Calculated properties

* Pa₃Ni₂ (R-3, No. 148): r²SCAN volume 19.7 Å³ per atom
* dicesium oxide (Fm-3m, No. 225): r²SCAN formation energy -1.04 eV per atom; vs experiment: Cs2O (R-3m): formation enthalpy -82.7 kcal/mol (298 K)
* RbMo₂F₇ (Fm-3m, No. 225), element: Mo: r2SCAN+U+V mean U by linear response in r2SCAN 4.12 eV, mean V to the ligands by linear response in r2SCAN 1.38 eV
* KNiRuF₇ (Imma, No. 74): r²SCAN density 3.79 g/cm³, energy above competing phases 27 meV/atom, cohesive energy 4.12 eV/atom
* LaHfTaO₆ (Cm, No. 8): GGA-PBE volume 15.1 Å³ per atom
* CuAlTeS (Pnma): GGA-PBE density 3.97 g/cm³, energy above competing phases 59 meV/atom, cohesive energy 3.63 eV/atom
* calcium disulfate (P2₁, No. 4): GGA-PBE computed band gap 5.57 eV
* La₂ICl₂ (C2/m, No. 12): r2SCAN+rVV10 density 4.78 g/cm³, energy above competing phases 71 meV/atom, cohesive energy 4.49 eV/atom
* Cs2NiO2(O2) (C2/c): r2SCAN+U magnetic moment 0.29 μB per atom
* Zn₄FeO₅ (Aem2, No. 39): r2SCAN+U formation energy -1.59 eV per atom
* Ba₂OBr₂ (Ibam, No. 72): HSE06 computed least direct gap 4.68 eV
* KRe3O2N4 (Cm): HSE06 computed least direct gap 2.31 eV